Compound  Space group  System  Theory  Result
HfTiCN  No. 160  -  PBEsol  product of resistivity and electron mean free path in the ab plane 9.726 10⁻¹⁶ Ω m²; ρ_0λ along c 9.386 10⁻¹⁶ Ω m²
TiVC2  No. 166  with the lattice vectors of TiTaC2  PBEsol  product of resistivity and electron mean free path in the ab plane 11.73 10⁻¹⁶ Ω m²; ρ_0λ along c 10.40 10⁻¹⁶ Ω m²
ScC2  No. 191  with the lattice vectors of ScB2  PBEsol  product of resistivity and electron mean free path in the ab plane 4.817 10⁻¹⁶ Ω m²; ρ_0λ along c 9.185 10⁻¹⁶ Ω m²
TaB2  No. 191  with the lattice vectors of VB2  PBE  product of resistivity and electron mean free path in the ab plane 6.144 10⁻¹⁶ Ω m²; ρ_0λ along c 5.144 10⁻¹⁶ Ω m²
PtTe2  No. 164  -  PBE+D3(BJ)  product of resistivity and electron mean free path in the ab plane 14.76 10⁻¹⁶ Ω m²; ρ_0λ along c 16.48 10⁻¹⁶ Ω m²
Zr2HfCN2  No. 139  -  PBEsol  product of resistivity and electron mean free path in the ab plane 8.966 10⁻¹⁶ Ω m²; ρ_0λ along c 12.66 10⁻¹⁶ Ω m²; Voigt-Reuss-Hill Poisson ratio ν_VRH 0.222; polycrystalline P-wave velocity 7.378 km/s; polycrystalline transverse sound velocity 4.412 km/s; θ_D^el 635.7 K
ordered Nb0.5Ta0.5Mo  No. 123  -  PBEsol  product of resistivity and electron mean free path in the ab plane 6.588 10⁻¹⁶ Ω m²; ρ_0λ along c 6.626 10⁻¹⁶ Ω m²
CuSn3  P4/mmm  -  PBEsol  product of resistivity and electron mean free path in the ab plane 7.386 10⁻¹⁶ Ω m²; ρ_0λ along c 8.433 10⁻¹⁶ Ω m²
TaMoC2  P-3m1  on the lattice of TaNbC2  PBE  product of resistivity and electron mean free path in the ab plane 12.81 10⁻¹⁶ Ω m²; ρ_0λ along c 7.504 10⁻¹⁶ Ω m²
Hf2Pd  No. 139  -  PBEsol  product of resistivity and electron mean free path in the ab plane 12.08 10⁻¹⁶ Ω m²; ρ_0λ along c 12.15 10⁻¹⁶ Ω m²
AgAl3  P-6m2  -  PBE  product of resistivity and electron mean free path in the ab plane 8.066 10⁻¹⁶ Ω m²; ρ_0λ along c 8.194 10⁻¹⁶ Ω m²
NbCo2Al  No. 123  with the lattice vectors of MoCo2Al  PBE  product of resistivity and electron mean free path in the ab plane 7.631 10⁻¹⁶ Ω m²; ρ_0λ along c 8.171 10⁻¹⁶ Ω m²